Computed values

Q: What does r2SCAN+D3(BJ) give for K$_{4}$H$_{3}$F (I4/mmm) (P = 1.5 GPa) (remark: without LO-TO splitting)?
A: The highest zone-center phonon is 722 cm-1.